Calculated properties

At the hybrid DFT (HSE06) level, Sr2InBiO6 (C2/m, no. 12) shows a theoretical energy gap of 1.98 eV.